* aqueous-phase [WCl(OH)₄(H₂O)]−, octahedral triplet, two unpaired electrons: ωB97M-V/SMD//B3LYP-D4 with no outer waters IAO partial charge of W 1.63 e, q_IAO(Cl ligand) -0.66 e, mean partial charge per coordinated hydroxide in the intrinsic atomic orbital basis -0.53 e, net IAO charge on the coordinated water molecule 0.14 e, IAO charge on the most positive H 0.431 e, spin population on W 1.85